Simulation summary

dissociation of adsorbed Ta(CH3)3Cl2 into adsorbed Ta(CH3)2Cl2 and CH3 on Si-terminated TaSi2(10-12) with 13.8 preadsorbed H atoms per nm², periodic surface cell of 1.53 square nanometres by rev-vdW-DF2 (remark: the surface itself rearranges) -> length of the breaking Ta-C bond in the transition state 2.40 Å, imaginary frequency of the transition state (magnitude, rigid slab) 58 cm⁻¹, net atomic Bader charges summed over the adsorbate in the transition state -0.19 e, ΔZPE‡ (forward) 0.00 eV